Calculated properties

BaCaZnBi2 (space group Cmc21) / HSE / calculated band gap 0.41 eV
LaScNiP<sub>2</sub> (space group P6<sub>3</sub>mc), (10-10)-oriented surface, 13.8 Å slab / HSE / calculated band gap 0.00 eV
BaRhIn<sub>2</sub>, (001) film, about 8 Å thick, with magnesium in place of the outermost indium / HSE / calculated band gap 0.00 eV
IrNi<sub>4</sub>, (100) film, approx. thickness: 8 Å, orientation: {310} (parent cubic basis), substitution: Pt for outermost Ni / r²SCAN / calculated band gap 0.00 eV